Calculated properties

Calculations on Cs2BiClF4 in Amm2, No. 38 with r2SCAN yield a volume of 23.6 Å³ per atom.
Calculations on Er2Ir3Si5 in Ibam, No. 72 with PBE yield a shear modulus of 62 GPa and a Young's modulus of 166 GPa.
With r²SCAN+U, we obtain for AlMoO3 in R-3, No. 148 a magnetisation of 0.00 T.
Calculations on RbTlGeTe4 in I-4, No. 82 with r²SCAN+rVV10 yield a volume of 38.6 Å³ per atom.
As measured, PtO2 (phase not stated) has a formation enthalpy of -133.3 kJ/mol, or -0.4605 eV/atom. Calculations on PtO2 in I41/amd, No. 141 (no spin) with r²SCAN+rVV10 yield an energy of formation of -0.34 eV per atom.
Measurements on ZrB (NaCl type, Fm-3m) find a density of 6.7 g/cm³ (from X-rays). With PBE, we obtain for ZrB in Pmmm, No. 47 a density of 6.28 g/cm³, an energy above competing phases of 46 meV/atom, a cohesive energy of 6.94 eV/atom and a states at Fermi level of 0.43 per eV per atom.
With HSEsol, we obtain for CsTlTiO3 in Cmcm, No. 63 a calculated band gap of 3.97 eV.
With a fit to the RPA's screening (on r²SCAN's bands), we obtain for PbAu2S2 in P41212, No. 92 an inverse range of the screening of 1.26 Å⁻¹.
Calculations on SbTeCl in P3m1, No. 156 with r2SCAN yield a net moment of 0.00 μB per atom.
With r²SCAN+D4, we obtain for Lu(OH)3 in P6322, No. 182 a volume of 10.2 Å³ per atom.
Calculations on Cs3AlO3 in C2/m, No. 12 with G0W0 with the Bethe-Salpeter equation (from r²SCAN) yield an energy of the lowest direct exciton by G0W0 and the Bethe-Salpeter equation of 4.58 eV and a calculated binding energy of the exciton that the optical gap counts of 0.66 eV.
With r2SCAN, we obtain for Ni7Sn8 in P2/m, No. 10 an energy of formation of -0.18 eV per atom.